Simulation summary

* Eu2GaO3F (space group P4/nmm): r²SCAN electrons per atom (filled shells, Ga 4p) 0.7, band centre from the Fermi level (filled shells, Ga 4p) -7.36 eV, electrons per atom (filled shells, O 2p) 4.9, band centre from the Fermi level (filled shells, O 2p) -5.73 eV, electrons per atom (filled shells, F 2p) 5.6, band centre from the Fermi level (filled shells, F 2p) -7.80 eV
* Th2CmO6 (space group P-3m1): r²SCAN interband ε2 (0.5 eV) 0.92, interband ε2 (0.75 eV) 0.37, interband ε2 (1 eV) 0.62, interband ε2 (1.25 eV) 0.96, interband ε2 (1.5 eV) 1.5, interband ε2 (2 eV) 1.2
* Al1 Cl1 S4 Sb2 (space group C2/m): r²SCAN+rVV10 electrons per atom (filled shells, Cl 3p) 5.5, band centre from the valence band top (filled shells, Cl 3p) -3.29 eV
* Cs2 Te3 (space group Cmc2₁): r²SCAN+rVV10 shifted to the HSE06 gap calculated onset above band gap 0.10 eV, onset of direct absorption at 10 per μm 1.48 eV, efficiency of an ideal solar cell 0.5 μm thick by direct absorption 29.3 %
* Ag3 Pt7 (space group Amm2): r²SCAN plasma frequency 3.90 eV, rms Fermi velocity 3.03 ×10⁵ m/s, resistivity times mean free path 12.2 ×10⁻¹⁶ Ω m², lowest plasma frequency 2.84 eV, highest plasma frequency 4.48 eV, resistivity times mean free path along best axis 9.78 ×10⁻¹⁶ Ω m²
* Ba3 Ir2 Ni1 O9 (space group P6₃/mmc): r²SCAN+U mean Bader charge (Ba) 1.62 e, mean Bader charge (Ni) 1.43 e, mean Bader charge (Ir) 1.91 e, mean Bader charge (O) -1.12 e
* AuSn3As (space group C2/m): r²SCAN+rVV10 resistivity times mean free path along worst axis 41.7 ×10⁻¹⁶ Ω m²
* Fr2AgGa3F12 (space group R-3m): r²SCAN shifted to the HSE06 gap refractive index at long wavelengths 1.51, electronic permittivity 2.28, refractive index at 589 nm 1.52, birefringence at long wavelengths 0.009, birefringence at 589 nm 0.009, Abbe number 83
* VAl8 (space group I4/mmm): r²SCAN unscreened plasma energy of free electrons 3.70 eV, lowest plasmon 16.48 eV, plasmonic quality −ε1/ε2 at 633 nm 0.48, sunlight absorbed by an opaque piece 25 %, daylight through a 10 nm film 9 %, mean interband ε2 from 800 to 2500 nm 97
* Ba3 Mg1 Nb2 O9 (space group P3̄m1): r²SCAN bulk modulus 142 GPa
* Ca2 Rh1 Sn2 (space group C2/m): r²SCAN elastic constant (C46) 2.9 GPa
* Mn1 Mo1 Rh14 (space group P4/mmm): r²SCAN net moment 0.00 μB/atom